At the PBEsol level, SrCuMnSe₃ (space group #63) shows a magnetization M of 0.67 μB per atom.
At the r2SCAN level, In on the Zn site (InZn) in SrPtZn (space group #187) (1 in 8) shows a near-Fermi-level density of states (DOS, window half-width ≈ 0.4 eV) of 0.399 states/eV per atom.
At the r2SCAN level, the (100) facet of BaInP (space group #62) (3.8 Å film) shows an avg. NN distance rNN of 2.633 Å, a slab thickness between the outermost nuclei of 2.260 Å and a minimum distance between any two atoms of 2.429 Å.
According to PBEsol, a neutral B interstitial in ScHf6N8 (space group Fm-3m) (60-atom cell) (remark: doubtful) has a near-Fermi-level density of states (DOS, window half-width ≈ 0.4 eV) of 0.183 states/eV per atom.
At the optB88-vdW level, Ti₁₂NiAl₃ (space group #123) shows a near-Fermi-level density of states (DOS, window half-width ≈ 0.4 eV) of 1.265 states/eV per atom.
According to r2SCAN+SOC, a neutral vacant Ge site (VGe) (site 2 of 4) in Ge₄Si₁₁C (space group #8) (32-atom cell) has a near-Fermi-level density of states (DOS, window half-width ≈ 0.4 eV) of 0.151 states/eV per atom.
At the HSE06 level, MnFeSi₂ (space group #123) shows a near-Fermi-level density of states (DOS, window half-width ≈ 0.4 eV) of 0.522 states/eV per atom.
According to OFR2, a neutral vacant Mg site (VMg) in MgHf₃N₄ (space group #221) (32-atom cell, from the pure elements) (remark: doubtful) has a formation energy E_f of 1.54 eV.
According to PET-OMAD-S (machine-learned potential), Nb₂W₃Mo₆ (space group #12) (remark: without LO-TO splitting) has an ω_max(Γ) of 247 cm⁻¹.
At the r2SCAN level, Hf₂Ti₇MnNb₂N₁₂ (space group #8) (close pair) shows a shortest Mn–Mn distance of 2.908 Å.
According to LDA, the (0001) surface of In2Se (space group P-3m1) (11.1 Å film) has a WF of 3.67 eV.
According to r2SCAN+SOC, a neutral Zr vacancy in Zr2Ta2WC5 (space group C2/m) (30-atom cell) has a near-Fermi-level density of states (DOS, window half-width ≈ 0.4 eV) of 0.284 states/eV per atom.
According to r2SCAN, Co on the Cu site (CoCu) (site 2 of 2) in Cu₂NiSnO₄ (space group #10) (25% Co) has a net magnetic moment of the simulation cell (spin only) of 6 μ_B and a maximum local spin moment of 1.918 μ_B.
According to PET-OMat-S (machine-learned potential), Sc on the Y site (ScY) in Y₃Rh₉Sn₃Si₂ (space group #189) (1 in 6) has a substitution energy E_sub of 0.22 eV.
According to r2SCAN+SOC, the (100) facet of Au₂CuSn₃ (space group #12) (19.5 Å film) has a near-Fermi-level density of states (DOS, window half-width ≈ 0.2 eV) of 0.360 states/eV per atom.
At the HSE06 level, Au on the Ni site (AuNi) in Ba₆NiCu (space group #163) (1 in 4) shows a near-Fermi-level density of states (DOS, window half-width ≈ 0.4 eV) of 0.824 states/eV per atom.
According to HSE06, the (10-10) surface of TaIrAl (space group P-62m) (19.3 Å film) (remark: doubtful: it includes the strain energy of another functional's geometry) has a surface energy γ of 2.85 J m⁻².
At the r2SCAN level, HfVO₄ (space group #109) shows a ΔHf of -3.21 eV/atom.
At the HSE06 level, a neutral Te vacancy (next to 1 Hg and 3 Mg) in MgCd2HgTe4 (space group P3m1) (32-atom cell) shows a calculated widest DOS gap near the Fermi level EF of 1.386 eV and a calculated energy gap between occupied and unoccupied states of 1.386 eV.
According to MACE-MPA-0 (machine-learned potential), InVO₄ (indium orthovanadate) (space group #88) has a C44 of 21.93 GPa, a Poisson's ratio (Voigt–Reuss–Hill average) of 0.401, a polycrystalline longitudinal elastic wave velocity vl of 5.463 km/s, a vt (polycrystal) of 2.222 km/s and a Debye temperature from elastic constants of 332.2 K.
According to HSE06, NbS (space group P-6m2) has a near-Fermi-level density of states (DOS, window half-width ≈ 0.4 eV) of 0.497 states/eV per atom.
At the r2SCAN level, the (100) facet of ordered SrZr₀.₅Ti₀.₅O₃ (space group #87) (8.4 Å film) shows an ionization energy of 6.27 eV.
At the PBEsol level, the (101) facet of Rb₂TeO₂F₄ (space group #87) (5.1 Å film) shows an ionization energy of 6.30 eV.
At the r2SCAN level, a (100) film of MgCdZn4O6 (about 13 Å thick ({001} on the underlying tetragonal axes), with Ni for the outermost Zn) shows an ionization energy of 5.17 eV.